First-principles data

[r²SCAN, calibrated] YAgSb2 (P4/nmm), element: Sb: ¹²¹Sb isomer shift = -0.07 mm/s